the reactant complex of the gas-phase oxidative addition Ru(acac)2(CO) + SiH2Cl2 → RuH(SiHCl2)(acac)2(CO), singlet; acac: acetylacetonate; ωB97X-D3(BJ); relative entropy at 298 K and 1 bar (vs. separated reactants): -165.8 J/(mol K); length of the additional Ru-Cl bond between the two reactants: 2.60 Å; Mayer bond order of the additional Ru–Cl bond between the two reactants: 0.27; sum of Hirshfeld charges on the atoms of the first reactant: -0.07 e
gas-phase pre-insertion complex of IrH(PF3)4 and SiH2 leading to Ir(SiH3)(PF3)4, S = 0; ωB97X-D3(BJ); relative entropy at 298 K and 1 bar (vs. separated reactants): -178.8 J/(mol K); P-Si distance (shortest additional bond between the two reactants): 3.13 Å; P-Si Mayer bond order (shortest additional bond between the two reactants): 0.15; P-Si distance (longest additional bond between the two reactants): 3.16 Å; P-Si Mayer bond order (longest additional bond between the two reactants): 0.17; sum of Hirshfeld charges on the atoms of the first reactant: 0.33 e
the product complex of the gas-phase ligand exchange Sb(N(CH3)2)3 + SiH2Cl2 → Sb(N(CH3)2)2Cl + SiH2ClN(CH3)2, singlet; ωB97X-D3(BJ); relative entropy at 298 K and 1 bar (vs. separated reactants): -160.8 J/(mol K); sum of Hirshfeld charges on the atoms of the first reactant: 0.18 e
initial complex of HfI4 with SiH(CH3)3 on the gas-phase ligand-exchange pathway to HfHI3 + SiI(CH3)3, S = 0; ωB97X-D3(BJ); relative entropy at 298 K and 1 bar (vs. separated reactants): -150.6 J/(mol K); sum of Hirshfeld charges on the atoms of the first reactant: -0.09 e
pre-reactive complex for the protonolysis reaction Ta(NH2)2F3 + NH3 → Ta(NH2)3F2 + HF in the gas phase, S = 0; ωB97X-D3(BJ); relative entropy at 298 K and 1 bar (vs. separated reactants): -138.5 J/(mol K); sum of Hirshfeld charges on the atoms of the first reactant: -0.26 e
an intermediate of the gas-phase reaction Ru(cyclo[CHCHCHCHN])(EtCp) + Si(OH)3(Si(OH)3) → Ru(cyclo[CHCHCHCHN])(Si(OH)3) + Si(OH)3(cyclo[C(CH2CH3)CHCHCHCH]), singlet, whose only reacting bonds are the old Ru-C and the new Ru-Si; second reactant: a molecular model of an oxygen vacancy, which is an Si-Si bond; surface modeled: silica; ωB97X-D3(BJ); relative entropy at 298 K and 1 bar (vs. separated reactants): -218.1 J/(mol K); length of the additional Ru-Si bond between the two reactants: 2.34 Å; Mayer bond order of the additional Ru–Si bond between the two reactants: 0.85; sum of Hirshfeld charges on the atoms of the first reactant: 0.31 e
reactant complex of the gas-phase ligand exchange YCp3 + AlCl3 → YCp2Cl + AlCpCl2, S = 0; ωB97X-D3(BJ); relative entropy at 298 K and 1 bar (vs. separated reactants): -167.0 J/(mol K); sum of Hirshfeld charges on the atoms of the first reactant: 0.38 e
product complex of the gas-phase abstraction Ir(Me-amd)(CO)2 + O → Ir(CH3NC(CH2)NCH3)(CO)2 + OH, triplet; Me-amd: N,N'-dimethylacetamidinate; ωB97X-D3(BJ); relative entropy at 298 K and 1 bar (vs. separated reactants): -128.0 J/(mol K); length of the additional Ir-O bond between the two reactants: 2.12 Å; Mayer bond order of the additional Ir–O bond between the two reactants: 0.72; sum of Hirshfeld charges on the atoms of the first reactant: 0.40 e; integrated spin density on the atoms of reactant 1: 1.76
reactant complex of the gas-phase protolysis TaH3Cp2 + HCl → TaH2Cp2Cl + H2, S = 0; ωB97X-D3(BJ); relative entropy at 298 K and 1 bar (vs. separated reactants): -129.8 J/(mol K); sum of Hirshfeld charges on the atoms of the first reactant: 0.08 e
product-complex minimum on the gas-phase potential energy surface for the protolysis RuHCl(CO)3 + H2 → RuH2(CO)3 + HCl, S = 0; ωB97X-D3(BJ); relative entropy at 298 K and 1 bar (vs. separated reactants): -106.4 J/(mol K); sum of Hirshfeld charges on the atoms of the first reactant: -0.03 e
the reactant complex of the gas-phase oxidative addition Pt(CH3)2 + PH3 → PtH(CH3)2(PH2), singlet; ωB97X-D3(BJ); relative entropy at 298 K and 1 bar (vs. separated reactants): -143.1 J/(mol K); sum of Hirshfeld charges on the atoms of the first reactant: -0.13 e
reactant complex of the gas-phase protolysis MoHCp(CO)3 + HCOOH → MoH(HCOO)(CO)3 + CpH, S = 0; ωB97X-D3(BJ); relative entropy at 298 K and 1 bar (vs. separated reactants): -143.1 J/(mol K); sum of Hirshfeld charges on the atoms of the first reactant: 0.03 e